Calculated properties

formula & system & method & remark & result \\
\hline
bare W(110) & reaction Mo(cht)(CO)3 → C10H7MoO3* + H* (by C-H scission; Mo(cht)(CO)3 = tricarbonyl(cycloheptatriene)molybdenum) at a full inhibitor layer of butanethiol (bound by BuSH → C4H9S* + ½ H2; 6.1 per nm²), 1.48 nm² cell, gas at 10 Pa & transition-state theory on r2SCAN+rVV10 & not checked against measurements; from a constrained structure, not a true saddle; its electronic state is in doubt; the inhibitors move aside, over an unknown barrier; with estimated vibrations & Arrhenius activation energy for reaction from the adsorbed state (250 °C) 6.81 eV; log10 of the prefactor of the reaction from the adsorbed state in s⁻¹ at 250 °C 9.4; log10 k_fwd (k_fwd in s⁻¹, adsorbed reactant) at 250 °C -56.2 \\
TiN(111) with a full monolayer of O at the next-layer N lattice sites and 1/3 ML H bonded to O & reaction O-H* + Ru(EtCp)2 → O-Ru(EtCp)* + EtCpH (Ru(EtCp)2 = bis(ethylcyclopentadienyl)ruthenium) at a full inhibitor layer of 3-hexyne (bound by hexyne + H* → C6H11*; 3.1 per nm²), 1.62 nm² supercell, gas pressure 10 Pa & transition-state theory on optB88-vdW//r2SCAN+rVV10 & not checked against measurements; from a constrained structure, not a true saddle; with estimated vibrations & Arrhenius activation energy for reaction from the adsorbed state (250 °C) 5.15 eV; log10 k_fwd (k_fwd in s⁻¹, adsorbed reactant) at 250 °C -36.1; log10 of the fraction of impinging molecules that react at 250 °C -47.5 \\
methylated a-SiO2 (SiOCH model) with 2.8 Si-CH3 and 1.4 OH per nm² & reaction Mo(PhEt)2 → Mo(PhEt)* + PhEt (Mo(PhEt)2 = bis(ethylbenzene)molybdenum), 1.45 nm² supercell, gas pressure 10 Pa & transition-state theory on ωB97M-V//r2SCAN+rVV10 & r2SCAN+rVV10 missed its lab check on sticking probabilities; a higher saddle may lie on the way; a lower path may exist; an approximate top, which may be no true saddle; one patch of a glass that a learned potential made; the saddle covers only part of the step; the saddle may be that of another motion; the slab may have a lower form & Arrhenius activation energy for reaction from the adsorbed state (250 °C) 2.34 eV; log10 of the rate constant of the reverse reaction in s⁻¹ at 250 °C 12.3; log10 of the fraction of impinging molecules that react at 250 °C -20.5 \\
non-crystalline HfO2 with 6.7 OH groups per square nanometre and Mo(=NtBu)2(NMe2) grafted onto O by dimethylamine elimination between Mo(=NtBu)2(NMe2)2 and a surface O-H group & reaction Mo(NtBu)2(NMe2)* + H2 → MoH(NtBu)(NHtBu)(NMe2)*, 2.39 nm² supercell, gas pressure 10 Pa & transition-state theory on ωB97M-V//r2SCAN+rVV10 & not checked against measurements; one patch of a glass that a learned potential made; other bonds change too; the reference surface relaxed to a lower form; with estimated vibrations & Arrhenius activation energy for reaction from the adsorbed state (250 °C) 1.47 eV; log10 k_fwd (k_fwd in s⁻¹, adsorbed reactant) at 250 °C -4.0; log10 of the rate constant of the reverse reaction in s⁻¹ at 250 °C 0.6; log10(r_fwd / s⁻¹) per site at 250 °C, reverse reaction neglected -11.5 \\
clean molybdenum (110) surface & reaction Ta(NtBu)(NMe2)3 → C10H26N4Ta* + H* (by C-H scission; Ta(NtBu)(NMe2)3 = (tert-butylimido)tris(dimethylamido)tantalum) at a full inhibitor layer of (dimethylamino)trimethylsilane (bound by SiMe3(NMe2) → SiC5H14N* + ½ H2; 2.0 per nm²), 1.54 nm² supercell, gas pressure 10 Pa & transition-state theory on r2SCAN+rVV10 & not checked against measurements; with estimated vibrations & Arrhenius activation energy for reaction from the adsorbed state (250 °C) 1.06 eV; log10 of the prefactor of the reaction from the adsorbed state in s⁻¹ at 250 °C 9.7; log10 k_fwd (k_fwd in s⁻¹, adsorbed reactant) at 250 °C -0.5; log10 of the fraction of impinging molecules that react at 250 °C -14.9 \\
H-terminated Si0.5Ge0.5(100)-(2×1) (one H per dimer atom) & reaction Ge-H* + Ru(EtCp)2 → Ge-Ru(EtCp)* + EtCpH (Ru(EtCp)2 = bis(ethylcyclopentadienyl)ruthenium), 1.22 nm² supercell, gas pressure 10 Pa & transition-state theory on HSE06-D3(BJ)//r2SCAN+rVV10 & r2SCAN+rVV10 missed its lab check on sticking probabilities; one random arrangement of the alloy & Arrhenius activation energy for reaction from the adsorbed state (250 °C) 1.98 eV; log10 k_fwd (k_fwd in s⁻¹, adsorbed reactant) at 250 °C -6.4; log10 of the rate constant of the reverse reaction in s⁻¹ at 250 °C 6.4; log10 of the fraction of impinging molecules that react at 250 °C -16.9 \\
clean cobalt (0001) surface & reaction C5H7O2* + H2O → Hacac + OH* at a full inhibitor layer of acetylacetone (enol) (bound by Hacac → C5H7O2* + ½ H2; 2.7 per nm²), 1.47 nm² supercell, gas pressure 10 Pa & transition-state theory on r2SCAN+rVV10 & this method missed its lab check on layers' densities and losses; a higher saddle may lie on the way & Arrhenius activation energy for reaction from the adsorbed state (250 °C) 0.72 eV; log10 of the prefactor of the reaction from the adsorbed state in s⁻¹ at 250 °C 10.8; log10 k_fwd (k_fwd in s⁻¹, adsorbed reactant) at 250 °C 3.8; log10 of the rate constant of the reverse reaction in s⁻¹ at 250 °C 12.1; log10 of the fraction of impinging molecules that react at 250 °C -7.7 \\
clean ruthenium (0001) surface & reaction Ru(tmm)(CO)3 → Ru(tmm)(CO)3* (between the inhibitors; Ru(tmm)(CO)3 = tricarbonyl(trimethylenemethane)ruthenium) at a full inhibitor layer of (dimethylamino)dimethyl(octyl)silane (bound by SiMe2(nOct)(NMe2) → SiC12H28N* + ½ H2; 1.9 per nm²), 1.57 nm² supercell, gas pressure 10 Pa & transition-state theory on r2SCAN+rVV10 & not checked against measurements; from a constrained structure, not a true saddle; the top may be a constrained point on the way into the layer; with estimated vibrations & Arrhenius activation energy for reaction from the adsorbed state (250 °C) 0.61 eV; log10 of the prefactor of the reaction from the adsorbed state in s⁻¹ at 250 °C 12.1; log10 k_fwd (k_fwd in s⁻¹, adsorbed reactant) at 250 °C 6.2; log10 of the rate constant of the reverse reaction in s⁻¹ at 250 °C -13.0; log10 of the fraction of impinging molecules that react at 250 °C -2.8 \\